First-principles data

Crystal; Symmetry; Case; Functional; Density of states N(E) averaged over approximately E_F ± 0.2 eV [states/eV per atom]; E_strain [meV per atom]; Average in-plane normal stress (+ tensile, − compressive) [GPa]
GeTa2C2Sn; P3m1, No. 156; (0001) in-plane biaxial strain of +0.5%; DFT (LDA); 0.556; 0.566; 1.160
Ga2NiLa; Cmmm, No. 65; +2.25% biaxial strain in (001), no Poisson relaxation; DFT (LDA); 0.709; 12.79; 4.946